DFT results

the aqueous cleavage of the B-N bond of B(NH2)(OH)-NHB(NH2)2 (a cluster model of boron nitride) by water (helped by H3PO4), 3 further explicit waters, etchant at 1 mol/L, associative path
functional: ωB97M-V/SMD//B3LYP-D4
remark: this method missed its lab check; no saddle was found, so a constrained structure stands in for it
free energy of the B–O bond-forming transition state TS1 relative to the isolated reactants at 25 °C: 32.1 kJ mol⁻¹